First-principles data

Hg2GeSe4 [I-4, tetragonal], +0.5% isotropic strain within the (100) plane
functional: GGA-PBEsol
energy difference ΔE with respect to the unstrained lattice: 0.130 meV atom⁻¹
average in-plane stress (tensile positive): 0.195 GPa

Y2GeSiO7 [Cm, monoclinic], uniaxial strain ε = -0.75% along [001]
functional: GGA-PBE
energy difference ΔE with respect to the unstrained lattice: 0.307 meV atom⁻¹
uniaxial stress (tension positive): -0.806 GPa

AlYO3 [P3m1], -1% biaxial strain in the (0001) plane
functional: GGA-PBEsol
energy difference ΔE with respect to the unstrained lattice: 2.250 meV atom⁻¹
average in-plane stress (tensile positive): -3.022 GPa

ordered WS0.5Se1.5, nanosheet, in-plane uniaxial ε = +3%, ⊥ shortest lattice translation, other dimensions kept constant
functional: GGA-PBE
energy difference ΔE with respect to the unstrained lattice: 10.04 meV atom⁻¹
σ_2D (uniaxial, tensile positive): 3.391 N/m

Nb5MoC3N3 [P3m1, trigonal], +0.75% isotropic strain within the (0001) plane
functional: SevenNet-l3i5 (machine-learned potential)
energy difference ΔE with respect to the unstrained lattice: 1.654 meV atom⁻¹
average in-plane stress (tensile positive): 3.231 GPa

CsBi [P21/c], +4.5% shear strain between [001] and [010]
functional: GGA-PBE
energy difference ΔE with respect to the unstrained lattice: 1.619 meV atom⁻¹
τ: 0.224 GPa

GeSi2 [P3m1], +2% uniaxial strain along [0001], other dimensions held
functional: Tersoff (force field)
energy difference ΔE with respect to the unstrained lattice: 4.616 meV atom⁻¹
uniaxial stress (tension positive): 3.499 GPa

BaCaTi2O6 [P4/mmm, tetragonal], uniaxial strain ε = -1% along [001]
functional: GGA-PBE
energy difference ΔE with respect to the unstrained lattice: 1.012 meV atom⁻¹
uniaxial stress (tension positive): -2.658 GPa

CoNiSi2As2 [R3m, rhombohedral], +3.6% [1-100]/[11-20] shear strain
functional: PET-OMat-S (machine-learned potential)
energy difference ΔE with respect to the unstrained lattice: 0.800 meV atom⁻¹
τ: 0.506 GPa

Zn2NBr, nanosheet, isotropic in-plane strain of +2%
functional: PET-OMat-S (machine-learned potential)
energy difference ΔE with respect to the unstrained lattice: 7.595 meV atom⁻¹
average in-plane stress σ_2D (+ tensile, − compressive): 2.150 N/m

rhombohedral perovskite KNbO3, +2% axial strain along [0001] at fixed cross-section
functional: PET-MAD-S 1.6 (machine-learned potential)
energy difference ΔE with respect to the unstrained lattice: 3.314 meV atom⁻¹
uniaxial stress (tension positive): 3.921 GPa

low cristobalite (SiO2), +1.5% [110]/[001] shear strain
functional: BKS (force field)
energy difference ΔE with respect to the unstrained lattice: 0.670 meV atom⁻¹
τ: 1.086 GPa

rock salt RbF, -3% biaxial strain in (110), no Poisson relaxation
functional: PBE+D4
energy difference ΔE with respect to the unstrained lattice: 8.859 meV atom⁻¹
average in-plane stress (tensile positive): -2.185 GPa

ordered Ge0.25Si0.75O2 [P3, trigonal], -1.5% isotropic strain within the (0001) plane
functional: rigid-ion Morse (force field)
energy difference ΔE with respect to the unstrained lattice: 3.156 meV atom⁻¹
average in-plane stress (tensile positive): -1.608 GPa

Pb2ZrTiO6 [P4mm], -0.5% biaxial strain in the (001) plane
functional: PET-OMAD-S (machine-learned potential)
energy difference ΔE with respect to the unstrained lattice: 0.343 meV atom⁻¹
average in-plane stress (tensile positive): -0.812 GPa

CsPbBrCl2 [P4/mmm], -1% biaxial strain in the (100) plane
functional: MACE-MPA-0 (machine-learned potential)
energy difference ΔE with respect to the unstrained lattice: 1.254 meV atom⁻¹
average in-plane stress (tensile positive): -0.516 GPa

Hf2MoCN2 [P3m1, trigonal], -0.5% isotropic strain within the (0001) plane
functional: PET-OMat-S (machine-learned potential)
energy difference ΔE with respect to the unstrained lattice: 0.806 meV atom⁻¹
average in-plane stress (tensile positive): -2.250 GPa

ordered Mg0.25Zn0.75O [P-43m, cubic], uniaxial strain ε = +3% along [001]
functional: GGA-PBEsol
energy difference ΔE with respect to the unstrained lattice: 1.856 meV atom⁻¹

In6PNAs4 [Pmm2, orthorhombic], +2.4% isotropic strain within the (001) plane
functional: PET-OMat-S (machine-learned potential)
energy difference ΔE with respect to the unstrained lattice: 6.887 meV atom⁻¹
average in-plane stress (tensile positive): 1.669 GPa

ordered PbS0.5Se0.5 [P4/mmm, tetragonal], -1.2% isotropic strain within the (110) plane
functional: PET-OMat-S (machine-learned potential)
energy difference ΔE with respect to the unstrained lattice: 3.551 meV atom⁻¹
average in-plane stress (tensile positive): -1.686 GPa

WMoSeTe2S [P3m1, trigonal], +0.5% isotropic strain within the (0001) plane
functional: GGA-PBEsol
remark: doubtful: it includes the strain energy of another functional's geometry
energy difference ΔE with respect to the unstrained lattice: 1.042 meV atom⁻¹

TiO2 [P3_121, trigonal], +1.2% isotropic strain within the (0001) plane
functional: MACE-MPA-0 (machine-learned potential)
energy difference ΔE with respect to the unstrained lattice: 0.975 meV atom⁻¹
average in-plane stress (tensile positive): 0.615 GPa

Y3AlO6 [R3, rhombohedral], +1.6% isotropic strain within the (0001) plane
functional: GGA-PBEsol
energy difference ΔE with respect to the unstrained lattice: 6.470 meV atom⁻¹
average in-plane stress (tensile positive): 5.317 GPa

Ti2TaVC4 [C2/m], -4.5% biaxial strain in the (001) plane
functional: GFN1-xTB (tight binding)
energy difference ΔE with respect to the unstrained lattice: 80.54 meV atom⁻¹
average in-plane stress (tensile positive): -36.34 GPa